[r2SCAN+D4] PNH3Br3 in P-1: density = 2.94 g/cm³
[r²SCAN] GdNbIr2Sb2 in I-42d: bulk modulus = 145 GPa
[PBEsol] LaCu3Mn4O12 in Im-3: mean linear thermal expansion at 300 K in the full quasi-harmonic approximation by PBEsol = 10.0 10⁻⁶/K, share of the other modes' expansion at 300 K that stiffening modes cancel, by PBEsol = 0.0 %
[r²SCAN] AuY2Zn in P4/mmm, treated as non-magnetic: density = 8.02 g/cm³, cohesive energy = 3.94 eV/atom, states at Fermi level = 0.58 per eV per atom
[PBE] Ge3Y in Cmcm: density = 6.08 g/cm³, energy above competing phases = 17 meV/atom, cohesive energy = 4.31 eV/atom, states at Fermi level = 0.33 per eV per atom
[r2SCAN+rVV10] MnSiTe3 in R-3: density = 5.50 g/cm³, energy above competing phases = -22 meV/atom, cohesive energy = 3.45 eV/atom, states at Fermi level = 0.37 per eV per atom
[G0W0 from r2SCAN, before the exciton] KLiNaP in F-43m: calculated band gap by G0W0, before the exciton = 2.94 eV
[HSEsol] CsCdAs in P-6m2: calculated least direct gap = 0.55 eV, density = 5.24 g/cm³, energy above competing phases = 43 meV/atom